DFT results

HSE06+D3 run on Pd2Se3 [Cmcm], sheet, 2 layers finished: cleaving energy = 0.29 J m-2
HISS run on Ga7Al3 [P-1], neutral Ga vacancy (site 1 of 4), 30-atom cell finished: average DOS within approximately ±0.4 eV of the Fermi level = 0.338 states/eV per atom